r2SCAN meta-GGA run on Co10AlB3 (Fm-3m) finished: density = 7.79 g/cm³, energy above competing phases = 65 meV/atom, cohesive energy = 5.09 eV/atom, states at Fermi level = 0.92 per eV per atom
r2SCAN meta-GGA run on BaSiP2 (C2/c) finished: density = 3.80 g/cm³, cohesive energy = 4.25 eV/atom
r2SCAN meta-GGA run on Sr3In3Ga2 (Cmcm) finished: density = 5.37 g/cm³, energy above competing phases = 27 meV/atom, cohesive energy = 2.85 eV/atom, states at Fermi level = 0.25 per eV per atom
r2SCAN meta-GGA run on TiOF (P21/c) finished: density = 4.00 g/cm³, energy above competing phases = 11 meV/atom, cohesive energy = 6.16 eV/atom, states at Fermi level = 0.33 per eV per atom [measured: TiOF (rutile, P42/mnm): density = 4.22 g/cm³ (X-ray density, X-ray cell)]